Calculated properties

HSE06 on r²SCAN geometries gives an O atom (neighbours Ga at 1.91 Å (which has 4 O), Zn at 1.94 Å (3 O), Zn at 2.02 Å (3 O), Zn at 2.21 Å (6 O); 3.03 Å from the defect) at an O vacancy (charge 0; the missing O was bonded to 1 In, 1 Ga and 2 Zn; nearest metals Ga at 1.5 Å, In at 1.9 Å, Zn at 2.2 Å, Zn at 2.5 Å and In at 3.5 Å) in amorphous InGaZnO4 (cooled at 270 K/ps) (remark: such values missed their lab check; a learned potential made the glass; the sign means little, as η is near 1) a quadrupole coupling C_Q of ¹⁷O of 2.80 MHz and a field-gradient asymmetry η of 0.98.